Calculated properties

Fe2Co (space group Fd-3m, cubic), using the Fe2Pd cell parameters
functional: hybrid DFT (HSE06)
calculated band-gap energy: 0.00 eV

BeCdHgS3 (space group Cm, monoclinic)
functional: PBEsol+D3
average electron effective mass: 0.14 m_e